Calculated properties

PBEsol gives As2FeRh (space group Pmn2_1, #31) a mean density of states in a window of roughly ±0.4 eV centred on E_F of 0.542 states/eV per atom.
r2SCAN+SOC gives Hg substituting for Cd in Cu2CdSiSe4 (space group Pmn21) (1 in 4) a substitution energy of 0.92 eV.
HISS gives the (100) surface of Cs3O2S2V (space group Imm2, #44) (9.8 Å film) a theoretical bandgap of 3.37 eV.
PBEsol gives a neutral hafnium vacancy (site 3 of 3) in Hf5Ru6Sn (space group Immm, #71) (24-atom cell) a mean density of states in a window of roughly ±0.4 eV centred on E_F of 0.544 states/eV per atom.
r2SCAN gives Sb substituting for Sn in Cu2CdSnS3Se (space group Cm) (1 in 4) an a of 7.980 Å, a lattice constant b of 8.012 Å, a cell parameter along the c axis of 6.837 Å, a mean dopant–neighbour distance over the 4 closest atoms of 2.582 Å and a ΔV_atom/V_atom of 0.838 %.
WC gives gold substituting for cobalt in BaCoLa2 (space group R3m, #160) (1 in 7) (remark: doubtful: it includes the strain energy of another functional's geometry) a substitution energy of -1.03 eV.
Measurements on Cu2CdSnS4 (I-42m) find a = 5.581 Å (tetragonal). r2SCAN gives stannite-type copper cadmium tin sulfide an a of 5.582 Å and a cell parameter along the c axis of 10.88 Å.
PBEsol gives the (11-20) surface of NiAs-type niobium monosulfide (4.9 Å film) a specific surface energy of 1.39 J m⁻².
evGW0@PBEsol predicts that Ag2B2SSe3 (space group P1, #1) has a median optical excitation energy of 5.827 eV.
HISS+SOC predicts that the (010) surface of F8Ga2Ti (space group C2/m, #12) (10.3 Å film) has a theoretical bandgap of 2.88 eV.
r2SCAN predicts that SrIrIn4 (space group Pmma) has a mean density of states in a window of roughly ±0.4 eV centred on E_F of 0.284 states/eV per atom.
r2SCAN predicts that copper substituting for gold in AuPd (space group R-3m, #166) (1 in 16) (remark: doubtful) has a substitution energy of -0.09 eV.
GLLB-SC predicts that a 2D form of MoSe2Te2W (space group C2/m, #12) (2 layers) has a theoretical bandgap of 1.31 eV.
optB86b-vdW predicts that the (0001) surface of Al2Pd3Zn2 (space group R-3m, #166) (13.6 Å film) has a theoretical bandgap of 0.00 eV.
HISS gives a neutral calcium vacancy (12-fold site) in Al2Ca3Ga4 (space group C2/m, #12) (27-atom cell) a mean density of states in a window of roughly ±0.4 eV centred on E_F of 0.281 states/eV per atom.
PBEsol predicts that Ni4PdV (space group F-43m, #216) has an a of 6.506 Å.
mBJ gives copper metasilicate (space group Pmma, #51) (remark: not the ground state) a highest spin magnetic moment among all atomic sites of 0.792 Bohr magnetons.
HSE06 predicts that iron substituting for silicon (next to 8 Mo and 2 Si) in pentamolybdenum trisilicide (space group C2/c, #15) (1 in 12) has a mean density of states in a window of roughly ±0.4 eV centred on E_F of 0.473 states/eV per atom.
PBEsol gives the (010) surface of R-niobium(V) oxide (5.7 Å film) a specific surface energy of 0.68 J m⁻².
HSEsol gives the (010) surface of Cu2HgSeSiTe3 (space group Cm, #8) (8.5 Å film) (remark: doubtful: the cells may differ in a second way, such as a distortion that only some of them made, so their differences needn't come from the stated change) a theoretical bandgap of 1.63 eV.
PBEsol gives Al8Co2IrNi4Ru (space group Fmm2, #42) a DOS spin polarization near E_F of -0.19 % and an enthalpy of mixing ΔH_mix from the Pmm2 end members RuCoNi2Al4 and IrCoNi2Al4 of -2.830 meV per atom.
r2SCAN gives tungsten substituting for vanadium in NbPV (space group P31m, #157) (1 in 9) a substitution energy of 1.08 eV.
BEEF-vdW gives platinum substituting for silicon in alpha-iron disilicide (12.5% Pt) (remark: doubtful: the average over energy may be far from the value at the Fermi level itself, and can even change the other way) a mean density of states in a window of roughly ±0.4 eV centred on E_F of 0.559 states/eV per atom.
PBEsol predicts that thortveitite-type scandium pyrogermanate has a formation energy per atom of -2.60 eV per atom.